{"formula": "Cu (100), bare", "case": "MoCl5 adsorbed on a full inhibitor layer of (dimethylamino)trimethylsilane (bound by SiMe3(NMe2) → SiC5H14N* + ½ H2; 2.0 per nm²), 1.01 nm² supercell", "xc": "transition-state theory on rev-vdW-DF2//r2SCAN+rVV10", "remark": "not checked against measurements; the adsorbed precursor is ionized, so this holds only at about one per cell; with estimated vibrations", "activation energy for molecular desorption from the Arrhenius equation at 400 °C [eV]": 1.30, "log10 k_des (k_des in s⁻¹) for desorption of the intact molecule at 250 °C": 4.3, "log10 k_des (k_des in s⁻¹) for desorption of the intact molecule at 400 °C": 7.1, "log10 k_des (k_des in s⁻¹) for desorption of the intact molecule at 550 °C": 8.8}
{"formula": "amorphous Al2O3 film surface with an areal OH density of 7.2/nm²", "case": "bis(acetylacetonato)dicarbonylruthenium adsorbed, 2.22 nm² supercell", "xc": "transition-state theory on optB88-vdW//r2SCAN+rVV10", "remark": "not checked against measurements; one patch of a glass that a learned potential made; the slab has a lower form", "activation energy for molecular desorption from the Arrhenius equation at 250 °C [eV]": 1.56, "log10 k_des (k_des in s⁻¹) for desorption of the intact molecule at 150 °C": 2.4, "log10 k_des (k_des in s⁻¹) for desorption of the intact molecule at 250 °C": 6.0, "log10 k_des (k_des in s⁻¹) for desorption of the intact molecule at 350 °C": 8.4, "log10 k_des (k_des in s⁻¹) for desorption of the intact molecule at 450 °C": 10.1}
{"formula": "Ru (0001), bare", "case": "bis(ethylcyclopentadienyl)ruthenium adsorbed on a full inhibitor layer of pinacolborane (bound by HBpin → BC6H12O2* + ½ H2; 2.5 per nm²), 1.57 nm² supercell", "xc": "transition-state theory on optB88-vdW//r2SCAN+rVV10", "remark": "not checked against measurements; with estimated vibrations", "activation energy for molecular desorption from the Arrhenius equation at 250 °C [eV]": 0.69, "log10 k_des (k_des in s⁻¹) for desorption of the intact molecule at 150 °C": 10.0, "log10 k_des (k_des in s⁻¹) for desorption of the intact molecule at 250 °C": 11.6, "log10 k_des (k_des in s⁻¹) for desorption of the intact molecule at 350 °C": 12.6}
{"formula": "bare (100) face of TiN", "case": "Mo(CO)6 adsorbed on a full inhibitor layer of methanesulfonic acid (bound by MeSO3H → CH3SO3* + ½ H2; 5.6 per nm²), less one molecule per cell,, 1.78 nm² supercell", "xc": "transition-state theory on r2SCAN+rVV10", "remark": "not checked against measurements; with estimated vibrations", "activation energy for molecular desorption from the Arrhenius equation at 250 °C [eV]": 0.74, "log₁₀ of the Arrhenius prefactor for desorption of the intact molecule, in s⁻¹, at 250 °C": 16.4, "log10 k_des (k_des in s⁻¹) for desorption of the intact molecule at 150 °C": 7.6, "log10 k_des (k_des in s⁻¹) for desorption of the intact molecule at 250 °C": 9.3, "log10 k_des (k_des in s⁻¹) for desorption of the intact molecule at 350 °C": 10.4}
{"formula": "hydroxylated monoclinic HfO2(-111), with 2.3 terminal OH and 2.3 bridging OH per nm²", "case": "HfCl4 adsorbed on a full inhibitor layer of (dimethylamino)trimethylsilane (bound by SiMe3(NMe2) + H* → SiC3H9* + C2H7N; 3.1 per nm²), less one molecule per cell,, 1.31 nm² cell", "xc": "transition-state theory on r2SCAN+rVV10", "remark": "not checked against measurements; the reference layer relaxed to a lower form; with estimated vibrations", "activation energy for molecular desorption from the Arrhenius equation at 250 °C [eV]": 2.47, "log₁₀ of the Arrhenius prefactor for desorption of the intact molecule, in s⁻¹, at 250 °C": 19.0, "log10 k_des (k_des in s⁻¹) for desorption of the intact molecule at 150 °C": -10.4, "log10 k_des (k_des in s⁻¹) for desorption of the intact molecule at 250 °C": -4.8, "log10 k_des (k_des in s⁻¹) for desorption of the intact molecule at 350 °C": -1.0}
{"formula": "W (110), bare", "case": "bis(cyclopentadienyl)dimethylhafnium adsorbed on a full inhibitor layer of aniline (bound by aniline → C6H6N* + ½ H2; 2.7 per nm²), less one molecule per cell,, 1.48 nm² supercell", "xc": "transition-state theory on r2SCAN+rVV10", "remark": "not checked against measurements; with estimated vibrations", "activation energy for molecular desorption from the Arrhenius equation at 250 °C [eV]": 0.98, "log₁₀ of the Arrhenius prefactor for desorption of the intact molecule, in s⁻¹, at 250 °C": 17.8, "log10 k_des (k_des in s⁻¹) for desorption of the intact molecule at 150 °C": 6.1, "log10 k_des (k_des in s⁻¹) for desorption of the intact molecule at 250 °C": 8.4, "log10 k_des (k_des in s⁻¹) for desorption of the intact molecule at 350 °C": 9.9}
{"formula": "amorphous Si3N4, surface groups: 4.3 NH2/nm² + 4.3 NH/nm²", "case": "tris(acetylacetonato)rhodium adsorbed, 2.33 nm² supercell", "xc": "transition-state theory on optB88-vdW//r2SCAN+rVV10", "remark": "not checked against measurements; one patch of a glass that a learned potential made; the slab has a lower form", "activation energy for molecular desorption from the Arrhenius equation at 250 °C [eV]": 1.14, "log10 k_des (k_des in s⁻¹) for desorption of the intact molecule at 150 °C": 5.8, "log10 k_des (k_des in s⁻¹) for desorption of the intact molecule at 250 °C": 8.4, "log10 k_des (k_des in s⁻¹) for desorption of the intact molecule at 350 °C": 10.1, "log10 k_des (k_des in s⁻¹) for desorption of the intact molecule at 450 °C": 11.4}
{"formula": "amorphous MoO3 with an OH density of 4.1 nm⁻², as a model of native Mo oxide", "case": "bis(ethylcyclopentadienyl)ruthenium adsorbed on a full inhibitor layer of pyridine (bound by pyridine → C5H4N* + H*; 2.0 per nm²), 1.46 nm² supercell", "xc": "transition-state theory on rev-vdW-DF2//r2SCAN+rVV10", "remark": "not checked against measurements; a structure isn't fully relaxed; one patch of a glass that a learned potential made; with estimated vibrations", "activation energy for molecular desorption from the Arrhenius equation at 250 °C [eV]": 0.85, "log10 k_des (k_des in s⁻¹) for desorption of the intact molecule at 150 °C": 8.1, "log10 k_des (k_des in s⁻¹) for desorption of the intact molecule at 250 °C": 10.0, "log10 k_des (k_des in s⁻¹) for desorption of the intact molecule at 350 °C": 11.3}
{"formula": "amorphous SiO2 film surface with an areal OH density of 4.1/nm²", "case": "dicarbonyl(cyclopentadienyl)(ethyl)ruthenium adsorbed on a full inhibitor layer of bis(dimethylamino)dimethylsilane (bound by SiMe2(NMe2)2 + H* → SiC4H12N* + C2H7N; 2.1 per nm²), 1.45 nm² supercell", "xc": "transition-state theory on optB88-vdW//r2SCAN+rVV10", "remark": "not checked against measurements; one patch of a glass that a learned potential made; the slab has a lower form; with estimated vibrations", "activation energy for molecular desorption from the Arrhenius equation at 250 °C [eV]": 0.90, "log10 k_des (k_des in s⁻¹) for desorption of the intact molecule at 150 °C": 7.2, "log10 k_des (k_des in s⁻¹) for desorption of the intact molecule at 250 °C": 9.2, "log10 k_des (k_des in s⁻¹) for desorption of the intact molecule at 350 °C": 10.6}
{"formula": "Pt (111), bare", "case": "MoCl5 adsorbed on a full inhibitor layer of butanethiol (bound by BuSH → C4H9S* + ½ H2; 5.4 per nm²), less one molecule per cell,, 1.67 nm² supercell", "xc": "transition-state theory on optB88-vdW//r2SCAN+rVV10", "remark": "not checked against measurements; the inhibitors move aside, over an unknown barrier; with estimated vibrations", "activation energy for molecular desorption from the Arrhenius equation at 400 °C [eV]": 1.41, "log10 k_des (k_des in s⁻¹) for desorption of the intact molecule at 250 °C": 4.5, "log10 k_des (k_des in s⁻¹) for desorption of the intact molecule at 400 °C": 7.6, "log10 k_des (k_des in s⁻¹) for desorption of the intact molecule at 550 °C": 9.5}
{"formula": "model native oxide of Cu: Cu2O(100), bridging OH coverage 5.6 per nm²", "case": "HfCl4 adsorbed on a full inhibitor layer of 3-hexyne (bound by hexyne + H* → C6H11*; 2.8 per nm²), 1.43 nm² supercell", "xc": "transition-state theory on HSE06-D3(BJ)//r2SCAN+rVV10", "remark": "not checked against measurements; it binds more strongly between the inhibitors; with estimated vibrations", "activation energy for molecular desorption from the Arrhenius equation at 250 °C [eV]": 1.41, "log10 k_des (k_des in s⁻¹) for desorption of the intact molecule at 150 °C": 1.4, "log10 k_des (k_des in s⁻¹) for desorption of the intact molecule at 250 °C": 4.6, "log10 k_des (k_des in s⁻¹) for desorption of the intact molecule at 350 °C": 6.8}
{"formula": "a-TiO2 (4.1 OH/nm²) bearing O-MoH(C5H5)2* formed by O-H* + Cp2MoH2 → O-MoH(C5H5)2* + H2", "case": "H2 adsorbed, 1.46 nm² supercell", "xc": "transition-state theory on optB88-vdW//r2SCAN+rVV10", "remark": "not checked against measurements; one patch of a glass that a learned potential made", "activation energy for molecular desorption from the Arrhenius equation at 250 °C [eV]": 0.03, "log10 k_des (k_des in s⁻¹) for desorption of the intact molecule at 150 °C": 12.0, "log10 k_des (k_des in s⁻¹) for desorption of the intact molecule at 250 °C": 12.1, "log10 k_des (k_des in s⁻¹) for desorption of the intact molecule at 350 °C": 12.1, "log10 k_des (k_des in s⁻¹) for desorption of the intact molecule at 450 °C": 12.1}
{"formula": "Mo(110) with a (2×1) overlayer of 0.5 ML O in threefold hollow sites", "case": "MoO2Cl2 adsorbed on a full inhibitor layer of (dimethylamino)trimethylsilane (bound by SiMe3(NMe2) → SiC3H9* + C2H6N*; 1.1 per nm²), 1.82 nm² supercell", "xc": "transition-state theory on r2SCAN+rVV10", "remark": "not checked against measurements; the inhibitors move aside, over an unknown barrier; with estimated vibrations", "activation energy for molecular desorption from the Arrhenius equation at 400 °C [eV]": 2.37, "log₁₀ of the Arrhenius prefactor for desorption of the intact molecule, in s⁻¹, at 400 °C": 17.8, "log10 k_des (k_des in s⁻¹) for desorption of the intact molecule at 250 °C": -5.0, "log10 k_des (k_des in s⁻¹) for desorption of the intact molecule at 400 °C": 0.1, "log10 k_des (k_des in s⁻¹) for desorption of the intact molecule at 550 °C": 3.3}